{"compound": "ordered InTe₀.₅Se₀.₅", "space_group": "No. 156", "system": "neutral point defect Vac_Se (site 1 of 2), 32-atom simulation cell", "method": "r²SCAN+D3(BJ)", "theoretical maximum gap around the Fermi energy [eV]": 0.386, "theoretical E_gap (HOMO-LUMO) [eV]": 0.386}
{"compound": "ordered Zr₀.₅Ti₀.₅N", "space_group": "No. 141", "method": "HSE03", "density of electronic states g(E) within roughly 0.4 eV on either side of the Fermi level [states/eV per atom]": 0.370}
{"compound": "Cs₂KLi₃Se₃O₁₂", "space_group": "No. 44", "method": "PBEsol+D3(BJ)", "remark": "doubtful: it includes the strain energy of another functional's geometry", "formation energy per atom [eV per atom]": -1.49}
{"compound": "Ni₂Fe₂Co₂Pd", "space_group": "No. 6", "method": "EAM (force field)", "G_Hill [GPa]": 50.50, "polycrystalline Young's modulus (Hill) [GPa]": 136.7, "maximum zone-centre phonon frequency ω_max of the modelled cell [cm-1]": 297.9, "excess enthalpy over a mechanical mixture of R3m Ni₂Fe₂Co₃ and R3m Ni₂Fe₂Pd₃ [meV atom⁻¹]": 11.86, "νH": 0.353, "aggregate compressional wave velocity VP [km/s]": 4.939}
{"compound": "Mg₄ScSe₅", "space_group": "No. 139", "system": "(100) slab, 7.7 Å thick", "method": "DFT (PBEsol)", "E_surf [J/m2]": 0.82}
{"compound": "NiTa₂Se₆", "space_group": "No. 12", "system": "nanosheet, 1 layer thick", "method": "r²SCAN+rVV10", "density of electronic states g(E) within roughly 0.2 eV on either side of the Fermi level [states/eV per atom]": 0.168}
{"compound": "La₂RhPdGe₄", "space_group": "No. 38", "system": "(110) slab, 7.7 Å thick", "method": "DFT (PBEsol)", "WF [eV]": 3.77}
{"compound": "Ca₂TiRh₄As₃", "space_group": "No. 115", "system": "neutral point defect Rh_As (5-fold site), 30-atom cell, μi = μi(pure element)", "method": "BEEF-vdW", "remark": "doubtful: it includes the strain energy of another functional's geometry", "formation energy [eV]": 2.30}
{"compound": "YHBrI", "system": "neutral point defect Vac_H in a sheet, 36-atom simulation cell", "method": "DFT (r2SCAN)", "cell spin magnetic moment [μ_B]": 1}
{"compound": "Hf₄RhAu", "space_group": "No. 123", "system": "neutral point defect Vac_Hf (12-fold site), 24-atom simulation cell", "method": "LAK", "density of electronic states g(E) within roughly 0.4 eV on either side of the Fermi level [states/eV per atom]": 0.757}
{"compound": "Pt4Pd7Ni", "space_group": "P-3m1", "method": "DFT (PBEsol)", "unit cell dimension a [Å]": 2.733, "c-axis lattice parameter [Å]": 26.74}
{"compound": "ordered In₀.₇₅Ga₀.₂₅As", "space_group": "No. 38", "system": "point defect Al_Ga, 1 of 4 replaced", "method": "DFT (r2SCAN)", "substitution energy E_sub [eV]": -0.38}